Relaxed structures from a DFT study of Mn on Ge's site at the perfect screw dislocation in Ge (Fd-3m)

They can include metastable forms and reference structures, such as a clean host or a free molecule. Learned potentials proposed many of the starting structures, and made any amorphous part.

The defect in the dipole's cell (Ge575Mn, net moment 3 μB), relaxed in r2SCAN:
576
Lattice="21.2816 -19.7002 2.0054 20.7081 19.7002 -2.014 0 0 16.0607" pbc="T T T"
Ge 30.176 10.247 -1.003
Ge 27.844 9.465 -0.775
Ge 13.867 6.909 -0.665
Ge 13.871 9.369 -0.733
Ge 25.53 6.185 -0.566
Ge 16.189 10.21 -0.587
Ge 23.177 10.284 -0.569
Ge 16.184 12.671 -0.552
Ge 25.488 13.587 -0.607
Ge 18.556 6.139 -0.492
Ge 20.871 6.982 -0.482
Ge 20.859 9.442 -0.525
Ge 23.167 12.746 -0.514
Ge 18.499 13.51 -0.471
Ge 18.59 3.681 -0.347
Ge 18.472 15.969 -0.331
Ge 20.778 16.822 -0.308
Ge 14.19 -0.473 0.047
Ge 16.448 0.38 -0.037
Ge 40.796 0.405 0.007
Ge 20.706 19.277 -0.05
Ge 33.735 0.37 0.05
Ge 5.835 0.471 0.088
Ge 25.753 -3.668 0.401
Ge 14.115 -2.938 0.373
Ge 5.714 2.921 0.376
Ge 36.091 3.652 0.421
Ge 28.075 -2.829 0.545
Ge 30.239 0.404 0.51
Ge 33.775 2.815 0.582
Ge 8.048 3.672 0.629
Ge 11.826 -6.296 0.749
Ge 11.836 -3.876 0.669
Ge 8.047 6.153 0.73
Ge 30.468 -6.95 0.858
Ge 31.358 6.962 0.878
Ge 10.361 9.427 1.001
Ge 31.359 9.426 0.954
Ge 9.473 -6.991 1.085
Ge 10.362 6.958 1.085
Ge 32.776 -6.119 1.198
Ge 29.015 6.23 1.193
Ge 12.695 10.211 1.221
Ge 32.75 -3.615 1.259
Ge 29.015 3.79 1.261
Ge 26.679 10.284 1.28
Ge 26.675 12.754 1.346
Ge 7.062 -2.776 1.441
Ge 12.754 2.799 1.402
Ge 15.053 6.108 1.391
Ge 17.363 9.403 1.437
Ge 24.352 9.467 1.42
Ge 15.01 13.493 1.441
Ge 15.073 3.646 1.546
Ge 22.045 6.166 1.533
Ge 17.373 6.944 1.488
Ge 24.362 7.007 1.451
Ge 19.68 10.244 1.482
Ge 19.668 12.702 1.529
Ge 21.982 13.545 1.519
Ge 4.748 -3.643 1.565
Ge 35.094 -2.917 1.589
Ge 26.721 2.903 1.581
Ge 10.754 -0.568 1.676
Ge 19.764 2.857 1.696
Ge 22.071 3.706 1.67
Ge 21.948 16.003 1.667
Ge 35.017 -0.463 1.937
Ge 26.672 0.441 1.902
Ge 17.542 -0.452 2.031
Ge 24.401 -0.406 1.983
Ge 2.283 0.437 1.992
Ge 12.971 0.371 1.963
Ge 19.845 0.403 1.974
Ge 37.33 0.388 2.016
Ge 6.972 -0.341 2.119
Ge 20.035 -16.84 2.282
Ge 22.343 -15.986 2.301
Ge 22.239 -3.698 2.298
Ge 17.596 -2.91 2.275
Ge 24.547 -2.85 2.341
Ge 22.32 -13.526 2.436
Ge 19.958 -6.997 2.438
Ge 22.273 -6.155 2.446
Ge 15.287 -3.754 2.382
Ge 37.266 2.836 2.373
Ge 4.543 3.739 2.389
Ge 17.665 -12.755 2.483
Ge 24.636 -12.685 2.511
Ge 17.652 -10.295 2.531
Ge 24.636 -10.224 2.543
Ge 19.971 -9.457 2.485
Ge 15.301 -6.212 2.524
Ge 15.343 -13.586 2.58
Ge 26.959 -6.92 2.615
Ge 10.624 -2.893 2.616
Ge 12.985 -9.499 2.738
Ge 26.953 -9.379 2.682
Ge 12.988 -7.047 2.743
Ge 29.316 -3.645 2.681
Ge 32.555 3.671 2.694
Ge 29.298 -6.12 2.807
Ge 9.201 3.007 2.762
Ge 32.549 6.133 2.821
Ge 9.102 0.597 3.049
Ge 30.176 10.262 3.018
Ge 30.087 0.622 3.066
Ge 33.975 -7.029 3.21
Ge 8.299 -6.132 3.163
Ge 30.199 3.034 3.236
Ge 11.55 6.117 3.164
Ge 8.314 -3.657 3.285
Ge 31.632 -2.872 3.333
Ge 11.553 3.645 3.311
Ge 27.853 6.999 3.265
Ge 13.865 9.403 3.282
Ge 27.849 9.465 3.26
Ge 13.874 6.936 3.353
Ge 16.19 10.218 3.427
Ge 23.173 10.275 3.444
Ge 25.483 13.574 3.395
Ge 18.548 6.131 3.52
Ge 25.528 6.194 3.454
Ge 20.865 6.976 3.529
Ge 20.854 9.436 3.487
Ge 16.179 12.678 3.461
Ge 23.164 12.736 3.497
Ge 18.495 13.517 3.544
Ge 36.275 -3.747 3.589
Ge 3.543 -2.839 3.635
Ge 16.265 2.82 3.614
Ge 25.547 3.735 3.582
Ge 38.585 -2.908 3.7
Ge 23.241 2.89 3.699
Ge 18.578 3.671 3.664
Ge 18.468 15.976 3.688
Ge 20.774 16.826 3.712
Ge 27.949 -0.345 3.897
Ge 38.544 -0.451 3.964
Ge 3.375 -0.395 3.989
Ge 21.009 -0.422 4.01
Ge 16.31 0.373 3.985
Ge 23.295 0.436 3.974
Ge 40.842 0.403 4.006
Ge 20.699 19.279 4.002
Ge 13.991 -0.489 4.097
Ge 33.979 0.384 4.054
Ge 5.633 0.458 4.068
Ge 23.519 -16.809 4.281
Ge 18.87 -16.021 4.33
Ge 18.765 -3.729 4.3
Ge 21.071 -2.876 4.273
Ge 31.77 -0.571 4.345
Ge 18.792 -6.187 4.439
Ge 25.745 -3.643 4.416
Ge 14.112 -2.937 4.387
Ge 5.712 2.92 4.393
Ge 36.073 3.652 4.444
Ge 18.838 -13.562 4.469
Ge 25.808 -13.504 4.521
Ge 21.154 -12.718 4.456
Ge 21.144 -10.258 4.495
Ge 23.463 -9.416 4.535
Ge 16.477 -7.025 4.519
Ge 23.455 -6.954 4.48
Ge 28.062 -2.784 4.534
Ge 14.172 -12.776 4.638
Ge 16.483 -9.484 4.556
Ge 25.774 -6.11 4.576
Ge 11.779 -3.688 4.645
Ge 33.753 2.811 4.598
Ge 28.129 -12.687 4.693
Ge 14.167 -10.322 4.699
Ge 28.131 -10.23 4.706
Ge 7.991 3.858 4.684
Ge 11.781 -6.168 4.75
Ge 8.002 6.278 4.761
Ge 30.468 -6.985 4.882
Ge 31.356 6.963 4.894
Ge 30.459 -9.446 4.958
Ge 10.365 9.427 5.019
Ge 31.357 9.427 4.967
Ge 9.466 -6.97 5.111
Ge 10.357 6.967 5.094
Ge 32.823 -6.292 5.213
Ge 29.035 6.173 5.244
Ge 32.83 -3.871 5.281
Ge 29.031 3.706 5.346
Ge 12.696 10.205 5.268
Ge 26.663 10.305 5.292
Ge 7.072 -2.818 5.423
Ge 12.765 2.762 5.449
Ge 15.05 6.097 5.405
Ge 24.346 9.468 5.436
Ge 26.66 12.763 5.364
Ge 22.037 6.17 5.546
Ge 17.372 6.939 5.504
Ge 24.352 7.009 5.467
Ge 17.362 9.402 5.452
Ge 19.682 10.243 5.496
Ge 19.67 12.704 5.542
Ge 15.015 13.486 5.467
Ge 21.988 13.548 5.532
Ge 4.753 -3.665 5.567
Ge 35.108 -2.936 5.605
Ge 26.707 2.923 5.602
Ge 15.081 3.628 5.566
Ge 9.068 0.55 5.692
Ge 19.756 2.859 5.707
Ge 22.063 3.712 5.682
Ge 21.955 16.009 5.68
Ge 26.797 0.472 5.898
Ge 17.538 -0.454 5.996
Ge 35.185 -0.474 5.962
Ge 6.851 -0.39 5.984
Ge 24.49 -0.39 6
Ge 19.822 0.404 5.961
Ge 37.444 0.376 6.031
Ge 12.855 0.327 6.127
Ge 2.289 0.434 6.064
Ge 20.05 -16.843 6.296
Ge 22.355 -15.994 6.314
Ge 22.245 -3.69 6.317
Ge 17.587 -2.909 6.281
Ge 15.283 -3.758 6.401
Ge 24.555 -2.837 6.365
Ge 37.28 2.822 6.376
Ge 4.541 3.738 6.403
Ge 22.329 -13.534 6.451
Ge 17.662 -12.751 6.502
Ge 24.643 -12.692 6.526
Ge 17.653 -10.292 6.549
Ge 19.971 -9.452 6.504
Ge 19.961 -6.993 6.458
Ge 15.302 -6.215 6.531
Ge 22.276 -6.149 6.464
Ge 15.344 -13.589 6.607
Ge 24.634 -10.234 6.558
Ge 26.95 -6.954 6.623
Ge 9.201 2.875 6.631
Ge 12.98 -9.491 6.725
Ge 26.959 -9.419 6.69
Ge 12.98 -7.032 6.708
Ge 29.267 -3.668 6.665
Ge 32.509 3.643 6.723
Ge 29.273 -6.138 6.813
Ge 10.627 -3.021 6.779
Ge 32.526 6.117 6.837
Ge 31.723 -0.624 6.954
Ge 30.173 10.256 7.032
Ge 10.726 -0.611 7.062
Ge 8.278 -6.128 7.189
Ge 31.62 -3.036 7.206
Ge 11.53 6.11 7.173
Ge 33.98 -7.043 7.281
Ge 8.275 -3.658 7.334
Ge 11.513 3.636 7.296
Ge 27.831 7.04 7.253
Ge 13.87 9.368 7.301
Ge 27.838 9.487 7.259
Ge 30.189 2.891 7.353
Ge 13.867 6.908 7.368
Ge 16.188 10.209 7.445
Ge 25.489 13.583 7.424
Ge 18.557 6.14 7.539
Ge 25.522 6.197 7.467
Ge 20.873 6.981 7.549
Ge 20.859 9.442 7.506
Ge 23.178 10.282 7.462
Ge 16.182 12.67 7.482
Ge 23.167 12.745 7.517
Ge 36.278 -3.757 7.607
Ge 3.562 -2.844 7.642
Ge 16.285 2.829 7.641
Ge 25.534 3.741 7.606
Ge 18.497 13.51 7.562
Ge 38.581 -2.91 7.725
Ge 23.228 2.893 7.71
Ge 18.592 3.682 7.685
Ge 18.467 15.969 7.704
Ge 20.774 16.821 7.726
Ge 33.843 0.315 7.909
Ge 38.534 -0.458 8.023
Ge 3.511 -0.396 8.02
Ge 20.973 -0.421 8.007
Ge 27.828 -0.394 8.008
Ge 16.454 0.383 7.996
Ge 23.268 0.437 7.953
Ge 40.812 0.404 8.044
Ge 20.694 19.275 7.998
Ge 14.194 -0.471 8.079
Ge 5.832 0.468 8.122
Ge 23.516 -16.808 8.309
Ge 18.875 -16.02 8.339
Ge 18.755 -3.725 8.312
Ge 21.061 -2.875 8.285
Ge 30.037 0.566 8.25
Ge 25.744 -3.666 8.43
Ge 14.117 -2.935 8.404
Ge 5.713 2.918 8.408
Ge 36.069 3.623 8.441
Ge 18.843 -13.563 8.48
Ge 25.81 -13.504 8.546
Ge 21.156 -12.72 8.466
Ge 21.144 -10.262 8.508
Ge 23.461 -9.422 8.549
Ge 16.466 -7.028 8.536
Ge 23.451 -6.963 8.495
Ge 18.782 -6.185 8.453
Ge 16.474 -9.487 8.572
Ge 25.77 -6.128 8.587
Ge 28.06 -2.822 8.57
Ge 33.755 2.754 8.568
Ge 14.15 -12.772 8.652
Ge 14.148 -10.304 8.711
Ge 11.837 -3.873 8.7
Ge 8.046 3.67 8.661
Ge 28.123 -12.668 8.76
Ge 28.126 -10.215 8.751
Ge 11.827 -6.292 8.78
Ge 8.046 6.15 8.761
Ge 30.461 -6.978 8.891
Ge 31.353 6.97 8.914
Ge 30.462 -9.442 8.974
Ge 10.359 9.422 9.035
Ge 31.36 9.431 8.986
Ge 9.473 -6.984 9.117
Ge 10.36 6.954 9.117
Ge 32.783 -6.192 9.235
Ge 28.999 6.277 9.24
Ge 32.78 -3.728 9.314
Ge 28.991 3.858 9.315
Ge 12.693 10.2 9.264
Ge 26.679 10.287 9.321
Ge 12.755 2.801 9.433
Ge 15.053 6.11 9.424
Ge 26.675 12.756 9.382
Ge 7.063 -2.777 9.472
Ge 17.374 6.945 9.519
Ge 24.361 7.01 9.489
Ge 17.363 9.404 9.469
Ge 24.352 9.47 9.454
Ge 19.681 10.243 9.513
Ge 15.006 13.489 9.478
Ge 4.749 -3.647 9.596
Ge 35.099 -2.939 9.614
Ge 26.711 2.919 9.609
Ge 15.074 3.648 9.578
Ge 22.045 6.167 9.567
Ge 19.667 12.702 9.561
Ge 21.982 13.544 9.55
Ge 10.755 -0.566 9.706
Ge 19.766 2.858 9.731
Ge 22.074 3.707 9.708
Ge 21.947 16.002 9.699
Ge 34.985 -0.491 9.934
Ge 26.626 0.456 9.932
Ge 24.371 -0.398 10.015
Ge 2.275 0.434 10.034
Ge 12.973 0.372 9.994
Ge 19.848 0.404 10.016
Ge 37.297 0.369 10.029
Ge 17.545 -0.451 10.068
Ge 6.972 -0.342 10.151
Ge 20.04 -16.841 10.315
Ge 22.345 -15.986 10.334
Ge 22.235 -3.699 10.327
Ge 17.597 -2.909 10.307
Ge 15.289 -3.753 10.414
Ge 24.538 -2.844 10.368
Ge 37.252 2.819 10.396
Ge 4.541 3.737 10.422
Ge 22.321 -13.528 10.468
Ge 17.656 -12.766 10.512
Ge 24.635 -12.688 10.542
Ge 19.966 -9.461 10.515
Ge 19.955 -7.001 10.468
Ge 22.269 -6.157 10.476
Ge 15.336 -13.608 10.606
Ge 17.648 -10.304 10.561
Ge 24.633 -10.228 10.573
Ge 26.952 -6.93 10.642
Ge 15.302 -6.211 10.555
Ge 10.625 -2.892 10.646
Ge 26.948 -9.386 10.711
Ge 29.302 -3.666 10.696
Ge 32.549 3.634 10.701
Ge 12.986 -9.496 10.77
Ge 12.989 -7.045 10.774
Ge 29.286 -6.134 10.831
Ge 30.111 0.576 10.834
Ge 9.201 3.008 10.794
Ge 32.548 6.103 10.839
Ge 9.102 0.597 11.079
Ge 30.177 10.262 11.051
Ge 8.299 -6.13 11.197
Ge 30.202 2.974 11.22
Ge 11.55 6.117 11.197
Ge 33.974 -7.044 11.262
Ge 8.315 -3.655 11.316
Ge 31.621 -2.926 11.304
Ge 11.553 3.645 11.343
Ge 27.856 7.003 11.321
Ge 13.864 9.404 11.323
Ge 27.85 9.468 11.306
Ge 13.873 6.937 11.389
Ge 25.484 13.575 11.429
Ge 25.531 6.194 11.492
Ge 20.855 9.435 11.519
Ge 16.19 10.218 11.46
Ge 23.174 10.275 11.477
Ge 16.178 12.678 11.495
Ge 23.165 12.736 11.529
Ge 36.262 -3.752 11.628
Ge 16.266 2.82 11.646
Ge 25.557 3.735 11.622
Ge 18.549 6.132 11.552
Ge 20.865 6.976 11.562
Ge 18.494 13.517 11.576
Ge 38.57 -2.91 11.736
Ge 3.543 -2.842 11.666
Ge 23.249 2.89 11.738
Ge 18.579 3.671 11.697
Ge 18.463 15.978 11.719
Ge 20.77 16.825 11.743
Ge 27.994 -0.333 11.858
Ge 38.478 -0.455 12.011
Ge 3.376 -0.397 12.023
Ge 33.88 0.327 12.042
Ge 16.311 0.373 12.019
Ge 23.31 0.436 12.027
Ge 40.797 0.397 12.05
Ge 20.687 19.279 12.029
Ge 13.991 -0.488 12.129
Ge 21.021 -0.42 12.055
Ge 5.634 0.457 12.101
Ge 31.652 -0.643 12.223
Ge 23.517 -16.811 12.315
Ge 18.767 -3.73 12.332
Ge 21.074 -2.876 12.306
Ge 18.857 -16.03 12.356
Ge 25.748 -3.639 12.435
Ge 14.113 -2.937 12.418
Ge 5.712 2.921 12.424
Ge 18.833 -13.569 12.497
Ge 21.149 -12.722 12.485
Ge 21.142 -10.26 12.525
Ge 16.477 -7.029 12.55
Ge 23.455 -6.954 12.509
Ge 18.791 -6.188 12.47
Ge 28.062 -2.77 12.542
Ge 36.054 3.633 12.466
Ge 25.807 -13.505 12.552
Ge 16.48 -9.489 12.585
Ge 23.461 -9.417 12.565
Ge 25.775 -6.107 12.601
Ge 33.74 2.77 12.613
Ge 14.165 -12.788 12.661
Ge 28.128 -12.688 12.725
Ge 14.165 -10.332 12.727
Ge 28.129 -10.23 12.736
Ge 11.78 -3.688 12.676
Ge 7.992 3.86 12.716
Ge 11.782 -6.167 12.781
Ge 8.003 6.281 12.792
Ge 30.462 -6.984 12.911
Ge 31.364 6.943 12.917
Ge 30.456 -9.446 12.99
Ge 31.359 9.412 12.994
Ge 9.467 -6.97 13.143
Ge 10.357 6.971 13.126
Ge 10.364 9.434 13.051
Ge 32.807 -6.276 13.252
Ge 32.783 -3.847 13.317
Ge 29.06 6.117 13.274
Ge 12.692 10.221 13.304
Ge 26.663 10.306 13.33
Ge 29.08 3.623 13.377
Ge 15.051 6.094 13.436
Ge 26.659 12.764 13.399
Ge 7.073 -2.818 13.453
Ge 12.764 2.761 13.479
Ge 17.371 6.938 13.535
Ge 24.354 7.006 13.502
Ge 17.363 9.401 13.482
Ge 24.347 9.467 13.469
Ge 19.682 10.243 13.526
Ge 15.012 13.492 13.5
Ge 4.755 -3.664 13.599
Ge 35.073 -2.943 13.64
Ge 26.735 2.907 13.634
Ge 15.081 3.626 13.597
Ge 22.038 6.169 13.579
Ge 19.671 12.705 13.571
Ge 21.989 13.549 13.562
Ge 9.07 0.551 13.721
Ge 19.759 2.859 13.74
Ge 22.067 3.71 13.716
Ge 21.958 16.01 13.708
Ge 26.9 0.46 13.928
Ge 17.541 -0.456 14.03
Ge 35.026 -0.488 14.032
Ge 6.855 -0.389 14.014
Ge 24.559 -0.389 14.039
Ge 19.826 0.403 13.999
Ge 2.282 0.435 14.093
Ge 37.333 0.364 14.088
Ge 12.853 0.326 14.157
Ge 20.037 -16.846 14.325
Ge 22.346 -15.997 14.344
Ge 22.255 -3.687 14.347
Ge 17.589 -2.91 14.312
Ge 15.283 -3.759 14.432
Ge 24.571 -2.838 14.394
Ge 37.255 2.818 14.408
Ge 4.54 3.741 14.433
Ge 22.326 -13.535 14.48
Ge 17.654 -12.76 14.529
Ge 19.969 -9.454 14.533
Ge 19.962 -6.994 14.488
Ge 22.28 -6.148 14.493
Ge 15.336 -13.603 14.631
Ge 24.643 -12.691 14.557
Ge 17.651 -10.297 14.578
Ge 24.636 -10.228 14.587
Ge 26.958 -6.938 14.649
Ge 15.301 -6.218 14.561
Ge 26.964 -9.41 14.719
Ge 12.979 -7.037 14.738
Ge 29.275 -3.629 14.674
Ge 9.202 2.875 14.661
Ge 12.98 -9.498 14.753
Ge 29.285 -6.112 14.841
Ge 10.626 -3.021 14.809
Mn 31.727 -0.375 14.788
Ge 32.533 3.626 14.753
Ge 32.533 6.105 14.864
Ge 10.724 -0.612 15.093
Ge 8.278 -6.129 15.221
Ge 31.59 -2.835 15.19
Ge 11.53 6.111 15.203
Ge 33.971 -7.018 15.317
Ge 11.513 3.637 15.326
Ge 27.847 7.009 15.273
Ge 8.275 -3.659 15.365
Ge 30.26 2.743 15.382
Ge 36.264 -3.75 15.637
Ge 25.55 3.726 15.633
Ge 3.563 -2.842 15.671
Ge 16.284 2.827 15.67
Ge 23.239 2.888 15.74
Ge 38.572 -2.911 15.756
Ge 38.507 -0.457 16.045
Ge 3.516 -0.393 16.044
Ge 20.994 -0.421 16.036
Ge 23.302 0.431 15.98
Ge 27.959 -0.394 16.073
Ge 23.514 -16.806 16.338
Ge 18.759 -3.724 16.342
Ge 21.067 -2.876 16.314
Ge 18.86 -16.03 16.368
Ge 18.834 -13.569 16.509
Ge 21.151 -12.725 16.495
Ge 21.143 -10.264 16.538
Ge 23.453 -6.962 16.525
Ge 18.784 -6.184 16.483
Ge 25.812 -13.499 16.576
Ge 16.475 -9.488 16.601
Ge 23.461 -9.422 16.579
Ge 16.467 -7.028 16.566
Ge 25.775 -6.129 16.617
Ge 14.153 -12.776 16.68
Ge 14.148 -10.306 16.74
Ge 28.126 -12.66 16.79
Ge 28.13 -10.203 16.781
Ge 30.467 -9.424 17.004
